cubic ordered In0.75Al0.25As (P-43m), B dopant on an As site (BAs), ordered alloy / r2SCAN+rVV10 / Bader charge of the B atom (defect charge 0) -1.17 e / Bader charge of the B atom (defect charge -1) -1.25 e / Bader charge of the B atom (defect charge -2) -1.31 e
B3 aluminum monophosphide, B dopant on an Al site (BAl) / r2SCAN / Bader charge of the B atom (defect charge 0) 0.54 e
wurtzite cadmium(II) sulfide, B dopant on a Cd site (BCd) / r2SCAN+rVV10 / Bader charge of the B atom (defect charge +1) 1.43 e
anatase TiO2 (I41/amd), interstitial B / r2SCAN / Bader charge of the B atom (defect charge +3) 2.42 e
MgO (magnesium monoxide), B dopant on an O site (BO) / r2SCAN / Bader charge of the B atom (defect charge +5) 2.33 e / Bader charge of the B atom (defect charge +4) 1.65 e / Bader charge of the B atom (defect charge +3) 0.85 e / Bader charge of the B atom (defect charge 0) -1.67 e / Bader charge of the B atom (defect charge -1) -2.30 e / Bader charge of the B atom (defect charge -2) -2.90 e
hexagonal moly disilicide, B dopant on a Si site (BSi) / r2SCAN (remark: may be far off, from a poor partition) / Bader charge of the B atom (defect charge -1) -0.55 e